## sublimation Al2(NMe2)4(Me)2(s) → Al2(NMe2)4(Me)2(g), molecular crystal (hypothetical), prototype: Ga analogue, space group: P21/c, f.u. per primitive cell: 4, disorder: approximated by an ordered model
rev-vdW-DF2 results
remark: this method missed its lab check on differences between like compounds
ZPE(gas) − ZPE(crystal): -1.6 kJ/mol

## solid Sn(C7H5O2)2(Me)2 (C7H5O2 has SMILES O=c1cccccc1[O-]), molecular crystal, space group P21/c, Z = 4 in the primitive cell
rev-vdW-DF2 results
remark: this method missed its lab check on differences between like compounds
ZPE(gas) − ZPE(crystal): -4.7 kJ/mol